Formula  Symmetry  Theory  Volume [Å³/atom]
BiY₂O₂  #139  DFT (r2SCAN)  20.2